| Crystal | System | Method | Remark | Sc incorporation energy from bixbyite Sc₂O₃ with monoclinic HfO₂ formed [eV per Sc] | E_vac offset change vs. undoped film (dopant-side face − far face) [eV] |
|---|---|---|---|---|---|
| freestanding Hf₀.₅Zr₀.₅O₂ membrane with (1̄11) faces and 6 cation layers, derived from the monoclinic P21/c polymorph | Hf/Zr alternating planes, non-passivated, 2 Sc_Hf and 1 V_O in each 44 Å² cell, dopants placed in the second cation layer | r²SCAN on r²SCAN+rVV10 geometries | not checked against measurements; includes a move of the O vacancy to the surface | 0.439 | -0.67 |